Computed values

[hybrid DFT (HSE06)] CsAcS2 (R-3m), phosphorus on the sulfur site, site fraction 1/14: calculated max. energy gap near EF = 1.419 eV, calculated HOMO-LUMO energy gap ΔEHL = 1.223 eV, total spin magnetic moment of the cell = 1 μ_B, largest single-site spin moment (m_max) = 0.665 μ_B
[LC-ωPBE] chalcopyrite zinc germanium diarsenide, nickel on the zinc site, 6.25% Ni-doped (remark: doubtful): calculated max. energy gap near EF = 4.790 eV, calculated HOMO-LUMO energy gap ΔEHL = 4.790 eV, total spin magnetic moment of the cell = 2 μ_B [experimental value: undoped ZnGeAs2 (chalcopyrite, I-42d): band gap = 1.15 eV (300 K)]